First-principles data

Q: What does DD-PBE0 on HSE06 geometries give for molybdenum at the zirconium position (Mo_Zr) in monoclinic ZrO2 in P21/c (charge +1, spin 1/2, about C1 symmetry, nucleus: Zr with 7 O at 2.03 to 2.28 Å, 3.32 Å from the atom with the most spin)?
A: The Voronoi spin population of the atom is 0.001 electrons.

Q: What does r2SCAN+rVV10 give for the band of the O-H stretch of weakly hydrogen-bonded OH bonded to Si (the lower in wavenumber of 2 such; 3 modes per cell) at the reacting site before the step O-SiMe3* + AlCl3 → O-AlCl2* + SiMe3Cl (earlier: SiMe3(NMe2) binds at O-H and loses NMe2 as HNMe2) on alpha-cristobalite SiO2 (101) surface carrying 4.9 × 10¹⁴ single silanols/cm² (slab model with a cell area of 1.6 nm²) (remark: such values missed their lab check in r2SCAN+rVV10; rough for a hydrogen-bonded group)?
A: The anharmonic vibrational frequency in the Morse approximation is 3494 cm^-1.

Task: estimate the ωB97X-D3(BJ) result for gaseous Mo(OSiH3)Cl4.
Answer: magnitude of the dipole moment 3.83 D

Q: What does PBE0-D3(BJ)/SMD//B3LYP-D4 give for the Mo–N hydrolysis step in wet etching of surface-oxidized molybdenum nitride by pure water (MoO2(OH)-NHMoO2OH cluster) (microsolvated by 3 additional waters, hydrolysis in pure water) (remark: this method missed its lab check; the metal has fewer neighbors than in many solids, so may react far more easily than its film; the metal may hold too few waters; ωB97M-V's barriers on metals are below measured ones; forms with a further bridge, which can be much lower, were left out)?
A: The Gibbs free energy barrier at 25 °C (largest rise from the reactants or any preceding minimum) is 2.4 kJ/mol and the log10 of the Eyring rate constant per bond (s⁻¹) in pure water at 25 °C is 12.4.

Q: What does r²SCAN give for Ag impurity in HfB2 in P6/mmm (rich limits from the elemental reference phases or the onset of spontaneous vacancy formation, neglecting secondary compound phases) (remark: not checked against measurements; may not be converged with the cell's size; this route is in doubt)?
A: The Hf-rich equilibrium activation enthalpy of interstitial diffusion, with its most stable site as the zero of energy is 10.37 eV and the B-rich equilibrium activation enthalpy of interstitial diffusion, with its most stable site as the zero of energy is 11.92 eV.

Q: What does r2SCAN+rVV10 give for trimethylgallium adsorbed on clean ZrN(100) (non-dissociative adsorption, θ = 0.73 nm⁻²)?
A: The E_def,surf is 0.11 eV, the energy cost of distorting the adsorbate from its free geometry to its adsorbed geometry is 0.74 eV, the adsorbate-slab interaction energy, excluding deformation energies is -2.82 eV and the dispersion component of the adsorption energy from the nonlocal correlation functional is -0.52 eV.

Q: What does optB86b-vdW give for a bilayer of WSiGeN4 (N-Ge-N-W-N-Si-N from the bottom) on WSi2N4 in AbBcBbA CaAbAaC stacking (sites lettered from the bottom, anions in capitals, strained to a common lattice) (remark: not checked against measurements)?
A: The valence band maximum with respect to the top-surface vacuum level is -4.775 eV and the E_CBM w.r.t. the vacuum above the top surface is -3.363 eV.

Q: What does harmonic transition-state theory on optB88-vdW//rev-vdW-DF2 give for the reaction Cu(hfac)(vtms)* → Cu(CF3C(O)CC(CF3)O)(vtms)* + H* on Al/Cu-terminated η2-CuAl(001) (axes b < c < a) (hfac: hexafluoroacetylacetonate, vtms: vinyltrimethylsilane, SiC5H12) (remark: the same calculation in rev-vdW-DF2 missed its lab check on barriers; the barrier may be too low, as DFT didn't follow the whole path; a much lower path may exist; it probably has a faster way to split)?
A: The lg(k_fwd/s⁻¹) at 200 °C is -6.3, the lg(k_fwd/s⁻¹) at 300 °C is -2.9, the lg(k_fwd/s⁻¹) at 400 °C is -0.4, the log10 of the reverse rate coefficient in s⁻¹ per surface site at 300 °C, for unit coverages of the reacting species is 5.0 and the log10 of the reaction probability per gas-surface collision at 300 °C is 0.0.

Q: What does r²SCAN give for one additional N atom incorporated in an amorphous Ta50C25N25 matrix (one model cell, minimum-energy site, neighbouring Ta atoms at 2.00, 2.11, 2.24, 2.35 and 2.37 Å) (remark: a most stable site has a host atom moved to another place, and a lower one may have been missed; a learned potential made the glass)?
A: The N vibrational frequency (frozen host, lowest of three modes) is 383 cm^-1, the frequency of the second-lowest of the three nitrogen vibrational modes with the host held fixed is 495 cm^-1 and the highest of the three local vibrational mode (LVM) frequencies of N in the frozen host is 708 cm^-1.

Q: What does r²SCAN give for carbon at the oxygen position (C_O) in wurtzite ZnO in P63mc (net charge +4, off-centre C in the optimised geometry, akin to an interstitial with an adjacent vacancy) (remark: rough, as an atom is too loosely held to be harmonic)?
A: The longitudinal spring constant between carbon and its nearest oxygen atom among the neighbors of its relaxed and initial positions is 99.8 eV/Å², the longitudinal spring constant between carbon and its nearest zinc atom among the neighbors of its relaxed and initial positions is 2.3 eV/Å², the k_stretch(C–Zn) for the 2nd–3rd nearest Zn neighbouring C or its starting site is -0.2 eV/Å² and the k_stretch(C–Zn) for the 4th closest Zn to C among those adjacent to it or to its initial site is 0.1 eV/Å².

Q: What does r2SCAN+rVV10 give for AlN(0001) with 0.75 ML F (relative to top-layer Al) and 6.0 HF nm⁻² adsorbed (in-plane supercell area: 1.00 nm2) (remark: a rebuilt layer, which a real surface needn't reach; the polar slab has an unscreened field)?
A: The mean QTAIM (Bader) atomic charge in the starting surface, surface N subsequently bonded to 1 added H is -2.47 e, the q_N from Bader analysis, averaged over surface N with 1 bonded added H, after modification is -2.03 e, the dbb(N–Al), mean over intact back bonds, before modification, surface N bonded to 1 added H is 1.898 Å and the mean bond distance from surface N carrying 1 added H to its back-bonded Al neighbours, intact bonds, after modification is 1.907 Å.

Task: estimate the r²SCAN result for the titanium-hydrogen pair (Ti_Hf–H_i) in HfO2 in Pca21 (charge +2, C1 symmetry, local vibrational mode: the highest of 3, mainly a stretch of O-H) (remark: the neighbours' giving way would lower it by roughly 2%).
Answer: anharmonic fundamental frequency in the independent-mode approximation 3344 cm^-1, anharmonic first-overtone frequency 6475 cm^-1, ν_anh(0→1) with D replacing H 2473 cm^-1, hydrogen-to-deuterium ratio of anharmonic vibrational wavenumbers 1.352 and relative frequency shift due to anharmonicity Δν_anh/ν_harm -5.7 %

Task: estimate the optB88-vdW//rev-vdW-DF2 result for the reaction Ni(EtCp)* + H* → Ni* + EtCpH* on Al-terminated Ni2Al3(10-11) (EtCpH: 1-ethylcyclopentadiene) (remark: this method puts whole depositions too far uphill).
Answer: reaction energy E_rxn, non-interacting separate adsorbates 0.93 eV

Q: What does rev-vdW-DF2 give for CH3 on dmap-precovered (3.3 nm⁻²) Al-terminated θ-CuAl2(001) (1.83 nm² cell, dmap: 1-dimethylamino-2-propoxide)?
A: The Bader net charge Q_ads is -0.75 e, the ΔWF on adsorption is 0.37 eV and the maximum harmonic vibrational wavenumber of the adsorbate is 3035 cm^-1.

Task: estimate the BEEF-vdW on rev-vdW-DF2 geometries result for an ordered monolayer of the thiol C11H22S (R-SH → RS* + ½ H2, R = undec-10-enyl) on unmodified nickel (111) (Γ = 3.85 molecules nm⁻², 1/cell) (remark: this kind of calculation missed its lab check; such changes were mostly too negative).
Answer: work function change upon coating -0.93 eV

Task: estimate the HSE result for Mg on Ga's site near the interface of amorphous HfO2 on amorphous InGa3Zn2O8 (0.5 Å into the amorphous InGa3Zn2O8 from interface 2, at a site bonded to 4 O) (remark: one site in one model; a metastable level; this method missed its lab check; includes rebonding).
Answer: vertical charge transition level above the VBM of amorphous InGa3Zn2O8 (charge 0 → -1) 2.68 eV, lattice relaxation energy following the vertical 0 → -1 transition 1.68 eV and configuration coordinate displacement ΔQ for the 0/-1 transition 4.7 amu^½ Å

Q: What does LAK on r2SCAN geometries give for an O atom (bonded to 1 Ga and 3 Zn; 3.02 Å from the defect) at an O vacancy (charge 0; the missing O was bonded to 2 Ga and 1 Zn; nearest metals Zn at 1.5 Å, Ga at 1.8 Å, Ga at 2.1 Å, Zn at 3.1 Å and Zn at 3.3 Å) in amorphous In-Ga-Zn oxide (In:Ga:Zn = 1:1:2) (remark: such values missed their lab check; a learned potential made the glass; includes a lasting rearrangement of the glass)?
A: The C_Q(¹⁷O) is 3.00 MHz.

Q: What does r²SCAN give for near-interfacial aluminum vacancy in the Al2O3/Al0.25Ga0.75N(0001) system (Al0.25Ga0.75N side of interface 2, the N-face (000-1) of Al0.25Ga0.75N facing Al2O3, 4.1 Å in, 4 N neighbours) (remark: one site in one model; one charge is only metastable; the defect moves or rebonds away from this site; not converged with the cell's size; the same calculation in HSE06 missed its lab check)?
A: The Et − Ev (+4/+3), Al0.25Ga0.75N is -0.27 eV.

Task: estimate the r2SCAN + Kubo-Greenwood on PBEsol geometries result for randomly distributed C interstitials in TiSi in Pnma (mean over directions with stationary atoms, 6.2 defects for every 100 sites of the host lattice) (remark: not checked against measurements; may be somewhat high, as the method gives the perfect crystal a resistivity too; the host has few or slow carriers, so it may be off severalfold; the interstitials may not be on their most stable site).
Answer: ρ0 133 uOhm cm and residual resistivity per unit defect concentration 21 μΩ cm per % of sites

Q: What does RPBE on r2SCAN geometries give for vacancy-mediated bismuth diffusion in TiSi2 in Cmcm (on the Si site, paired with a V_Si, axes a < c < b) (remark: the same calculation in r2SCAN missed its lab check)?
A: The Ea for diffusion at constant cv is 0.26 eV.

Task: estimate the PBEsol on HSE06 geometries result for the carbon-hydrogen pair (C_B–H_i) in zinc-blende BN (charge -1, spin 1/2, about Cs symmetry, nucleus: B with 4 N at 1.48 to 1.58 Å, 2.8 Å from the atom with the most spin, mean of 2 alike) (remark: this charge is never the stable one).
Answer: ¹¹B isotropic HFCC -6.20 MHz, A_dip(¹¹B) (A∥ = A_iso + 2A_dip) 1.32 MHz, CQ(¹¹B) -0.76 MHz and Voronoi spin population of the atom 0.011 electrons

Q: What does r²SCAN give for an In atom (bonded to 5 O at 2.06 to 2.29 Å) in amorphous phase of In-Ga-Zn-O with 10:1:1 cation stoichiometry (undefected host, quenched structure no. 5) (remark: such values missed their lab check, which had only other elements; a learned potential made the glass)?
A: The C_Q (e²qQ/h) of ¹¹⁵In is 241 MHz and the ηQ is 0.87.

Task: estimate the r2SCAN on HSE06 geometries result for Co on Si's site in 3C-SiC in F-43m (3C polytype, charge -2, spin 3/2, about Td symmetry, nucleus: C with 3 Si at 1.82 Å and 1 Co at 2.02 Å, 2.02 Å from the atom with the most spin, mean of 4 alike) (remark: in a test radical the isotropic part was over 25% off the all-electron value).
Answer: isotropic ¹³C hyperfine coupling constant 0.26 MHz and dipolar part of the ¹³C hyperfine interaction, (A∥ − A_iso)/2 2.56 MHz

Task: estimate the HSE result for an O vacancy near the interface of HfO2/SiO2 on Si(001) (2.3 Å into the amorphous SiO2 from interface 3, the second interface of SiO2 with HfO2, at a site bonded to 2 Si) (remark: one site in one model; a metastable level; includes a wider rearrangement of the stack; not converged with the cell's size; this method missed its lab check).
Answer: defect level (+2/+1) above EV of silicon 1.05 eV, trap level depth Ec − Et for the +2/+1 transition, relative to Ec of silicon 0.08 eV, (+2/+1) charge transition level above the VBM of amorphous HfO2 4.26 eV, E_CBM(a-HfO2) − ε(+2/+1) 1.29 eV, (+2/+1) charge transition level above the VBM of amorphous SiO2 4.87 eV and E_CBM(a-SiO2) − ε(+2/+1) 2.60 eV